Computed values

We ran WC+SOC on hexagonal HfTe(11-20) surface (space group P-6m2, no. 187) (9.2 Å film) and found that its density of states within about 0.2 eV of the Fermi energy is 0.612 states/eV per atom.

When tetragonal GdFe2B2(100) surface (space group I4/mmm, no. 139) (7.2 Å film) is calculated with DFT-PBEsol, the WF is 4.28 eV.

We ran DFT-r2SCAN on Sb substituting for Cu in chalcopyrite CuAlS2 (space group I-42d) (1 in 10) and found that its substitution energy is 3.47 eV.

When tetragonal SrAuAs(110) surface (space group I41md, no. 109) (7.7 Å film) is calculated with DFT-r2SCAN, the specific surface energy is 0.62 J/m^2.

We ran DFT-HSE06 on RaAs3 (space group C2/m) and found that its density of states within about 0.4 eV of the Fermi energy is 0.040 states/eV per atom.

We ran PET-MAD-S 1.6 (machine-learned potential) on AgAu3Hg4Se2S2 (space group P1) (remark: doubtful: it relaxed to a cell whose proportions differ from the given one's by over 8%) and found that its average volume per atom is 25.8 A^3/atom.

When full-Heusler HfNi2Sn(110) surface (11.0 Å film) is calculated with TM (remark: doubtful: it includes the strain energy of another functional's geometry), the specific surface energy is 1.99 J/m^2.

When Pd_V^× (next to 4 Pd and 4 V) in tetragonal V2Pd (space group P4/nmm, no. 129) (24-atom cell) is calculated with DFT-r2SCAN, the average outward displacement of the defect's nearest neighbors is 0.057 Å and the maximum atomic displacement in the host lattice is 0.059 Å.

When a neutral Cu-on-Pt antisite in PtNiCuAl3 (space group P3m1) (36-atom cell) is calculated with DFT-r2SCAN, the average outward displacement of the defect's nearest neighbors is -0.034 Å and the maximum atomic displacement in the host lattice is 0.039 Å.

We ran DFT-HSE06 on the (100) surface of Ga7Al3 (space group C2/m) (7.4 Å film) and found that its WF is 4.19 eV.

When cubic MgYAuCu(110) surface (space group F-43m, no. 216) (9.5 Å film) is calculated with r2SCAN+D3(BJ), the density of states within about 0.2 eV of the Fermi energy is 0.723 states/eV per atom.

When ZrPdSb (space group Pnma) is calculated with DFT (LDA), the density of states within about 0.4 eV of the Fermi energy is 0.526 states/eV per atom.

We ran DFT-r2SCAN on trigonal Y3NiSn5 (space group P31m, no. 157) and found that its density of states within about 0.4 eV of the Fermi energy is 0.569 states/eV per atom.

When Sc4Zn6SiGe (space group Fmm2) is calculated with DFT-HSE06, the density of states within about 0.4 eV of the Fermi energy is 0.441 states/eV per atom.

When V_S^× (site 5 of 5) in rhombohedral cadmium monosulfide (CdS) (space group R3m, no. 160) (40-atom cell, S-rich) is calculated with r2SCAN+D3(BJ)-ATM (remark: doubtful: it includes the strain energy of another functional's geometry), the E_form is 3.47 eV.

We ran DFT-r2SCAN on Zn_Rh in tetragonal Ti2Rh (space group I4/mmm, no. 139) (1 in 9) and found that its density of states within about 0.4 eV of the Fermi energy is 0.590 states/eV per atom.